Calculated properties

Task: estimate the RPBE on r2SCAN geometries result for Zn diffusion by exchange with a vacancy in tetragonal iridium oxide (IrO2) (No. 136) (substitutional on the Ir site, paired with an Ir vacancy, chemical potentials limited by the elemental phases or spontaneous vacancy formation, competing compounds neglected) (remark: the same calculation in r2SCAN missed its lab check; a structure wasn't relaxed in its final electronic state; diffusion in real samples may be far faster).
Answer: activation energy for diffusion including vacancy formation in the iridium-rich limit 5.88 eV and activation energy for diffusion including vacancy formation in the oxygen-rich limit 4.05 eV

Q: What does r2SCAN give for Ag migration by the vacancy mechanism in TiSi2 (Cmcm) (on Ti's site, paired with a vacancy of Ti, axes a < c < b, rich limits set by the pure elements or spontaneous vacancies, ignoring other compounds) (remark: this method missed its lab check; an upper bound; diffusion in real samples may be far faster)?
A: The activation energy for diffusion including vacancy formation in the titanium-rich limit is 6.86 eV and the activation energy for diffusion including vacancy formation in the silicon-rich limit is 5.45 eV.

Q: What does optB86b-vdW on r2SCAN geometries give for vanadium diffusion by exchange with a vacancy in tetragonal niobium trialuminide (NbAl3) (No. 139) (substitutional on the Al site, paired with an Al vacancy, chemical potentials limited by the elemental phases or spontaneous vacancy formation, competing compounds neglected) (remark: the same calculation in r2SCAN missed its lab check; an upper bound; diffusion in real samples may be far faster)?
A: The activation energy for diffusion including vacancy formation in the niobium-rich limit is 2.45 eV and the activation energy for diffusion including vacancy formation in the aluminum-rich limit is 3.01 eV.

Q: What does RPBE on r2SCAN geometries give for Y migration by the vacancy mechanism in Rh (Fm-3m) (on Rh's site, paired with a vacancy of Rh) (remark: the same calculation in r2SCAN missed its lab check on differences between solutes)?
A: The diffusion activation energy at the equilibrium vacancy concentration is 2.91 eV and the activation energy for diffusion with a frozen-in vacancy concentration is 1.15 eV.

Task: estimate the RPBE on r2SCAN geometries result for Ta diffusion by exchange with a vacancy in hexagonal niobium disilicide (NbSi2) (No. 180) (substitutional on the Nb site, paired with a Nb vacancy, chemical potentials limited by the elemental phases or spontaneous vacancy formation, competing compounds neglected) (remark: the same calculation in r2SCAN missed its lab check; an upper bound; diffusion in real samples may be far faster).
Answer: activation energy for diffusion including vacancy formation in the niobium-rich limit 8.33 eV and activation energy for diffusion including vacancy formation in the silicon-rich limit 6.75 eV

Q: What does optB86b-vdW on r2SCAN geometries give for Pt diffusion by exchange with a vacancy in hexagonal tantalum nitride (TaN) (No. 189) (substitutional on the Ta site, paired with a Ta vacancy, chemical potentials limited by the elemental phases or spontaneous vacancy formation, competing compounds neglected) (remark: the same calculation in r2SCAN missed its lab check; may not be converged with the cell's size; diffusion in real samples may be far faster)?
A: The activation energy for diffusion including vacancy formation in the tantalum-rich limit is 6.36 eV and the activation energy for diffusion including vacancy formation in the nitrogen-rich limit is 3.68 eV.

Task: estimate the r2SCAN result for K diffusion by exchange with a vacancy in cubic niobium carbide (NbC) (No. 225) (substitutional on the Nb site, paired with a Nb vacancy, chemical potentials limited by the elemental phases or spontaneous vacancy formation, competing compounds neglected) (remark: this method missed its lab check; may not be converged with the cell's size; an upper bound; diffusion in real samples may be far faster).
Answer: activation energy for diffusion including vacancy formation in the niobium-rich limit 7.02 eV and activation energy for diffusion including vacancy formation in the carbon-rich limit 6.95 eV

Task: estimate the RPBE on r2SCAN geometries result for Co migration by the vacancy mechanism in TiSi (Pnma) (on Ti's site, paired with a vacancy of Ti, axes b < c < a, rich limits set by the pure elements or spontaneous vacancies, ignoring other compounds) (remark: the same calculation in r2SCAN missed its lab check; diffusion in real samples may be far faster).
Answer: activation energy for diffusion including vacancy formation in the titanium-rich limit 5.72 eV and activation energy for diffusion including vacancy formation in the silicon-rich limit 4.24 eV